We ran r²SCAN on Sr5Si3 in contact with Si(100), with Ge segregated at the interface and found that its specific interfacial energy is 0.11 J/m². When crystalline Nb3Tc on amorphous Al2O3 with 7 O/nm² between them is calculated with r²SCAN (remark: a learned potential made the glass; this method failed its lab check), the effective gate work function φm,eff is 4.586 eV. We ran r²SCAN on substitutional B on the Ge/Si site at the Ti5Si3(0001)/Si0.5Ge0.5(111) interface (0.63×10¹⁴ per cm²) (remark: another sort of site lies lower; an idealized interface; this method failed its lab check) and found that its ΔΦBn (doped − undoped) is -0.01 eV. When P6_3/mmc AgCoO2(0001) grown on R3m MoS2(0001) is calculated with r2SCAN+rVV10 with HSE06 band edges, the valence-band offset (AgCoO2 minus MoS2) is -0.32 eV and the conduction-band offset (AgCoO2 minus MoS2) is 1.07 eV. When Fm-3m Ar(110) grown on R-3 ZnSnF6(01-12) is calculated with r2SCAN+rVV10 with HSE06 band edges, the valence-band offset (Ar minus ZnSnF6) is 0.93 eV and the conduction-band offset (Ar minus ZnSnF6) is 5.02 eV. When YIr in contact with AlGaAs2(110) is calculated with r2SCAN with HSE06 band edges (remark: this method failed its lab check), the electron injection barrier is 0.80 eV and the hole injection barrier is 0.93 eV. When GeSn (Sn fraction 0.125)/ZnCdSe (Zn fraction 0.8125) on ZnSe0.8125Te0.1875(110) is calculated with HSE06 with spin–orbit coupling (remark: this method failed a lab check: barrier for electrons), the conduction-band offset (Zn0.8125Cd0.1875Se minus Ge0.875Sn0.125) is 0.090 eV. We ran r2SCAN+rVV10 on F-43m ZnTe(100) grown on F-43m InP(100), coincidence cell 2 and found that its valence-band offset (ZnTe minus InP) is 0.65 eV. When the Sr-terminated SrZrO3(101) (orthorhombic perovskite type)–Pd(001) interface is calculated with r2SCAN+rVV10 with HSE06 band edges, the electron injection barrier is 2.51 eV. We ran r2SCAN+rVV10 on the HfO2(001) (tetragonal zirconia structure)–TiAl(101) interface and found that its vertical distance across the interface is 1.20 Å. We ran r2SCAN+rVV10 on P-3m1 PtSe2(0001)/P-3m1 CaMg2Sb2(0001) and found that its minimum atom–atom distance between film and substrate is 2.66 Å and its interfacial dipole energy is 0.97 eV. We ran r2SCAN+rVV10 with HSE06 band edges on Fm-3m CdO(100) grown on Pn-3m SiC2N4(100) and found that its valence-band offset (CdO minus SiC2N4) is -0.19 eV and its conduction-band offset (CdO minus SiC2N4) is -4.88 eV.